First-principles data

With r2SCAN, we obtain for PdF<sub>3</sub> in R-3, No. 148 a D<sub>calc</sub> of 5.28 g/cc, an energy relative to competing phases of -99 meV per atom and a cohesive energy E<sub>c</sub> of 3.17 eV atom⁻¹.
Calculations on SrIr<sub>2</sub>Sn<sub>2</sub> in P4/nmm, No. 129 with r2SCAN yield a D<sub>calc</sub> of 10.61 g/cc, a cohesive energy E<sub>c</sub> of 5.04 eV atom⁻¹ and a density of states at the Fermi energy of 0.462 per eV per atom.
With r2SCAN+rVV10, we obtain for orthorhombic LuNiO<sub>3</sub> a D<sub>calc</sub> of 9.26 g/cc, an energy relative to competing phases of -41 meV per atom and a cohesive energy E<sub>c</sub> of 6.18 eV atom⁻¹.
Calculations on Tm<sub>2</sub>Te<sub>4</sub>O<sub>11</sub> in C2/c, No. 15 with r2SCAN+rVV10 yield a D<sub>calc</sub> of 7.26 g/cc and an energy relative to competing phases of -17 meV per atom.
With r2SCAN+rVV10, we obtain for Br<sub>2</sub>·H<sub>2</sub>O in Cmcm, No. 63 a D<sub>calc</sub> of 3.34 g/cc, an energy relative to competing phases of 66 meV per atom and a cohesive energy E<sub>c</sub> of 2.67 eV atom⁻¹.
With r2SCAN+rVV10, we obtain for Li3Sc3Te2O12 in R3 a D<sub>calc</sub> of 4.42 g/cc, an energy relative to competing phases of 28 meV per atom and a cohesive energy E<sub>c</sub> of 5.34 eV atom⁻¹.
Calculations on HgIn<sub>2</sub>Te<sub>2</sub> in C2/m, No. 12 with r2SCAN+rVV10 yield a D<sub>calc</sub> of 6.30 g/cc and a cohesive energy E<sub>c</sub> of 2.46 eV atom⁻¹.
With r2SCAN, we obtain for Na<sub>10</sub>Hg<sub>2</sub>S<sub>7</sub> in C2, No. 5 a D<sub>calc</sub> of 3.05 g/cc, an energy relative to competing phases of 41 meV per atom and a cohesive energy E<sub>c</sub> of 2.76 eV atom⁻¹.
Calculations on TiTaTeI7 in P2 with r2SCAN+D4 yield a D<sub>calc</sub> of 5.54 g/cc and an energy relative to competing phases of 51 meV per atom.
With r2SCAN, we obtain for Ba<sub>2</sub>PdTeO<sub>6</sub> in Fm-3m, No. 225 a D<sub>calc</sub> of 7.06 g/cc, an energy relative to competing phases of 53 meV per atom and a cohesive energy E<sub>c</sub> of 4.65 eV atom⁻¹.
With PBE, we obtain for Eu<sub>2</sub>VO<sub>3</sub>Br in P4/nmm, No. 129 a D<sub>calc</sub> of 6.44 g/cc, an energy relative to competing phases of 69 meV per atom, a cohesive energy E<sub>c</sub> of 5.34 eV atom⁻¹ and a density of states at the Fermi energy of 0.80 per eV per atom.
Calculations on Li<sub>3</sub>Mg<sub>2</sub>Zr<sub>2</sub>B<sub>2</sub> in P-6m2, No. 187 with r2SCAN yield a D<sub>calc</sub> of 2.72 g/cc, an energy relative to competing phases of 31 meV per atom, a cohesive energy E<sub>c</sub> of 3.89 eV atom⁻¹ and a density of states at the Fermi energy of 0.37 per eV per atom.
With r2SCAN, we obtain for Rb<sub>2</sub>NaLiO<sub>2</sub> in P4/nmm, No. 129 a D<sub>calc</sub> of 3.91 g/cc and a cohesive energy E<sub>c</sub> of 2.97 eV atom⁻¹.
With PBE, we obtain for Mn5Si3-type Zr5Si3 in P63/mcm a D<sub>calc</sub> of 5.81 g/cc, an energy relative to competing phases of 24 meV per atom, a cohesive energy E<sub>c</sub> of 6.41 eV atom⁻¹ and a density of states at the Fermi energy of 0.41 per eV per atom. In the lab, it shows a density of 5.9 g/cm³.
Calculations on K<sub>3</sub>TiS<sub>4</sub> in Pmm2, No. 25 with r2SCAN+rVV10 yield a D<sub>calc</sub> of 2.25 g/cc, an energy relative to competing phases of 30 meV per atom and a cohesive energy E<sub>c</sub> of 3.96 eV atom⁻¹.
Calculations on Sr2MgP2 in Pnma with r2SCAN yield a D<sub>calc</sub> of 3.18 g/cc, an energy relative to competing phases of 13 meV per atom and a cohesive energy E<sub>c</sub> of 3.64 eV atom⁻¹.
With r2SCAN+D3, we obtain for BiTeI in Pnma a D<sub>calc</sub> of 6.88 g/cc and an energy relative to competing phases of 36 meV per atom. When BiTeI (P3m1) is measured, the density is 6.91 g/cm³ (experimental density).
With r2SCAN, we obtain for ZnTa<sub>2</sub>O<sub>6</sub> in P2<sub>1</sub>/c, No. 14 (no spin) a D<sub>calc</sub> of 8.46 g/cc and a cohesive energy E<sub>c</sub> of 6.60 eV atom⁻¹.
With r2SCAN, we obtain for Rh<sub>3</sub>Be<sub>4</sub> in C2/m, No. 12 a D<sub>calc</sub> of 7.98 g/cc, an energy relative to competing phases of 12 meV per atom, a cohesive energy E<sub>c</sub> of 5.14 eV atom⁻¹ and a density of states at the Fermi energy of 0.24 per eV per atom.
Calculations on ZnMn<sub>3</sub>O<sub>4</sub> in P3m1, No. 156 with r2SCAN+U yield a D<sub>calc</sub> of 4.72 g/cc and an energy relative to competing phases of 12 meV per atom.
With r2SCAN, we obtain for CsCuZnSe<sub>2</sub> in I4/m, No. 87 a D<sub>calc</sub> of 5.11 g/cc, an energy relative to competing phases of 71 meV per atom and a cohesive energy E<sub>c</sub> of 3.03 eV atom⁻¹.
Calculations on K<sub>2</sub>CuAs in Cmcm, No. 63 with r2SCAN+rVV10 yield a D<sub>calc</sub> of 3.32 g/cc, an energy relative to competing phases of -27 meV per atom and a cohesive energy E<sub>c</sub> of 2.70 eV atom⁻¹.
Calculations on LiMn<sub>5</sub>O<sub>6</sub> in C2/m, No. 12 with r2SCAN+U yield a D<sub>calc</sub> of 5.05 g/cc, an energy relative to competing phases of 19 meV per atom and a density of states at the Fermi energy of 0.21 per eV per atom.
Calculations on CaPt3B in P4mm with PBE yield a D<sub>calc</sub> of 13.19 g/cc, a cohesive energy E<sub>c</sub> of 5.66 eV atom⁻¹ and a density of states at the Fermi energy of 0.34 per eV per atom.
With r2SCAN, we obtain for Li<sub>3</sub>Al<sub>3</sub>Te<sub>2</sub>O<sub>12</sub> in R3, No. 146 a D<sub>calc</sub> of 4.85 g/cc, an energy relative to competing phases of 62 meV per atom and a cohesive energy E<sub>c</sub> of 4.91 eV atom⁻¹.
Calculations on FeTiO<sub>3</sub>(OH) in Pc, No. 7 with r2SCAN+U yield a D<sub>calc</sub> of 4.34 g/cc and an energy relative to competing phases of 35 meV per atom.
Calculations on SrF<sub>2</sub> in P4/nmm, No. 129 with r2SCAN yield a D<sub>calc</sub> of 4.63 g/cc, an energy relative to competing phases of 81 meV per atom and a cohesive energy E<sub>c</sub> of 5.34 eV atom⁻¹. In experiments on SrF2 (Fm-3m), the cohesive energy is 5.28 eV per atom (heats of formation). In experiments on SrF2 (fluorite, Fm-3m), the density is 4.24 g/cm³.
Calculations on LaAgCd<sub>2</sub>Te<sub>4</sub> in P3m1, No. 156 with r2SCAN+rVV10 yield a D<sub>calc</sub> of 5.96 g/cc, an energy relative to competing phases of 47 meV per atom and a cohesive energy E<sub>c</sub> of 3.34 eV atom⁻¹.
Calculations on RuNa2SbO6 in R-3, #148 with r2SCAN yield a D<sub>calc</sub> of 4.80 g/cc and a cohesive energy E<sub>c</sub> of 4.40 eV atom⁻¹.
Calculations on CsReON<sub>2</sub> in Pbcm, No. 57 with r2SCAN yield a D<sub>calc</sub> of 5.63 g/cc and a cohesive energy E<sub>c</sub> of 4.98 eV atom⁻¹.
With r2SCAN, we obtain for LuScCo<sub>4</sub>Al<sub>2</sub> in P4/mmm, No. 123 a D<sub>calc</sub> of 7.61 g/cc, an energy relative to competing phases of 51 meV per atom, a cohesive energy E<sub>c</sub> of 4.65 eV atom⁻¹ and a density of states at the Fermi energy of 0.39 per eV per atom.
Calculations on LiCaI3 in R3c with r2SCAN+rVV10 yield a D<sub>calc</sub> of 4.06 g/cc, an energy relative to competing phases of 25 meV per atom and a cohesive energy E<sub>c</sub> of 3.27 eV atom⁻¹.